Computed values

At the DFT-PBE level, CoNiCu (I4mm, No. 107) shows a magnetization M of 0.74 μB/atom.